[DFT (r2SCAN)] NiCuSi (P-62m): formation energy = -0.23 eV/atom
[r2SCAN+rVV10] Ba(OH)2·H2O (Cm): density = 3.57 g/cm³, energy above competing phases = 20 meV/atom, cohesive energy = 4.15 eV/atom; vs experimental value: Ba(OH)2(H2O) (phase not stated): density = 3.743 g/cm³ (298 K)
[r2SCAN+rVV10 with independent particles and HSE06's gap] CsOsTeO6 (P4122), gap: HSE06, wavelength: 589, thickness: 500: spread of the onset of absorption between polarisations = 0.03 eV, absorption coefficient at 589 nm = 5.85 per μm, limiting solar efficiency of a film 500 nm thick = 23.6 %, electronic permittivity by independent particles = 5.61
[r2SCAN+U] Co2AsO3(AsO4) (P1): formation energy = -1.12 eV/atom